Task: estimate the HSE06 result for Al1 Ga2 In3 P3 Sb3 (space group P31m, trigonal) (P31m order with 33% unlike pairs).
Answer: mass density 4.911 g/cm3, average nearest-neighbor distance 2.494 Å, a-axis length 7.360 Å and unit-cell edge length c 13.97 Å

Q: What does HSE06 give for Sr4OSe3 (space group P4/mmm)?
A: The mass density is 4.481 g/cm3, the average nearest-neighbor distance is 2.829 Å, the a-axis length is 4.323 Å, the unit-cell edge length c is 11.96 Å and the mean O-site bond distance (CN = 6) is 2.907 Å.

Q: What does r2SCAN give for Al1 As4 Ga1 In8 P6 (space group C2, monoclinic)?
A: The mass density is 4.861 g/cm3, the average nearest-neighbor distance is 2.534 Å, the a-axis length is 5.889 Å, the unit cell dimension b is 29.57 Å, the unit-cell edge length c is 5.889 Å and the lattice parameter β (conventional cell) is 90.15 degrees.

Q: What does r2SCAN give for Fe1 Ge1 Pb1 (space group Pbcm, orthorhombic)?
A: The mass density is 9.803 g/cm3, the average nearest-neighbor distance is 2.698 Å, the a-axis length is 6.585 Å, the unit cell dimension b is 6.599 Å and the unit-cell edge length c is 5.234 Å.